Simulation summary

PW91 gives zinc tin trioxide (ZnSnO3) [R3c] (biaxially strained by -3.6% in the (0001) plane, cell otherwise fixed) a m_h* (harmonic average over directions) of 1.765 m₀. PBE+U predicts that LiCoF4 [I41/amd] (remark: doubtful) has a m_h* (harmonic average over directions) of 6.830 m₀. DFT-r2SCAN predicts that ScGaAl2Sb4 [Cm] has a m_h* (harmonic average over directions) of 0.376 m₀. DFT-PBE gives Zr2Si2SO7 [Cm] (remark: doubtful) a m_h* (harmonic average over directions) of 1.700 m₀. r2SCAN+D3(BJ) gives In2Al3Sb5 [R3m] a m_h* (harmonic average over directions) of 0.152 m₀. WC gives ScLuGa2O6 [P-3m1] a m_h* (harmonic average over directions) of 1.118 m₀. DFT-PBEsol predicts that GaAl2N3 [P3m1] (+1% biaxial strain in the (0001) plane, other dimensions held) has a m_h* (harmonic average over directions) of 0.724 m₀, a strain energy per atom of 3.178 meV atom⁻¹ and an average in-plane stress (tensile positive) of 4.812 GPa. DFT-PBEsol gives CsKGe2Br6 [Pm] (in the CsRbGe2Br6 lattice) a m_h* (harmonic average over directions) of 2.313 m₀. DFT-PBEsol gives InGaO3 [C2/m] (at 8 GPa) (remark: doubtful) a m_h* (harmonic average over directions) of 2.217 m₀. SCAN predicts that Sc2InGaO6 [R3] (+1.5% (0001) biaxial strain) (remark: doubtful) has a m_h* (harmonic average over directions) of 2.647 m₀. DFT-r2SCAN gives SnSiC2 [P63mc] (shear strain of +1.5% between the [1-100] and [0001] directions) a m_h* (harmonic average over directions) of 0.480 m₀, a strain energy per atom of 0.918 meV atom⁻¹ and a shear stress τ of 1.483 GPa. DFT-PBEsol predicts that Al3Ta3N8 [Pm] (+1.5% biaxial strain in the (001) plane) has a m_h* (harmonic average over directions) of 1.335 m₀, a strain energy per atom of 3.623 meV atom⁻¹ and an average in-plane stress (tensile positive) of 2.899 GPa. RPBE gives zincblende indium monophosphide [F-43m] (uniaxially strained by +1% along [111]) a m_h* (harmonic average over directions) of 0.091 m₀, a strain energy per atom of 0.687 meV atom⁻¹ and a σ (uniaxial, tension positive) of 0.978 GPa. As measured, unstrained InP (F-43m) has a hole mass of 0.6 m_e (298 K, density-of-states). DFT-PBEsol predicts that Ag3AsO3 [R3c] has a m_h* (harmonic average over directions) of 1.157 m₀. DFT (LDA) predicts that zirconium(IV) iodide (ZrI4) [P-43m] has a m_h* (harmonic average over directions) of 0.974 m₀. PBE+D4 gives MgGaAlO4 [Imma] (uniaxially strained by -0.8% along [100]) a m_h* (harmonic average over directions) of 1.655 m₀. DFT-PBEsol predicts that Cd3ZnSe4 [P3m1] (uniaxially strained by +1.5% along [11-20]) has a m_h* (harmonic average over directions) of 0.171 m₀, a strain energy per atom of 0.793 meV atom⁻¹ and a σ (uniaxial, tension positive) of 0.684 GPa. PW91 predicts that Hf2Zr2S3Se5 [P3m1] (biaxially strained by +3% in the (0001) plane, cell otherwise fixed) has a m_h* (harmonic average over directions) of 0.336 m₀. DFT-PBE gives a sheet of Hf2SnS3Se3 a m_h* (harmonic average over directions) of 0.240 m₀. DFT-PBE predicts that In4SeS3 [Pm] has a m_h* (harmonic average over directions) of 0.330 m₀. DFT-PBE predicts that CdSnF6 [R-3] (remark: doubtful) has a m_h* (harmonic average over directions) of 3.422 m₀. DFT-PBE predicts that Li2SbNbO6 [P4/m] (remark: doubtful) has a m_h* (harmonic average over directions) of 1.597 m₀. DFT-PBE gives ScInN2 [P3m1] (remark: doubtful) a m_h* (harmonic average over directions) of 0.613 m₀. DFT-PBEsol gives Hf3Si3N8 [Pm] (remark: doubtful) a m_h* (harmonic average over directions) of 1.546 m₀.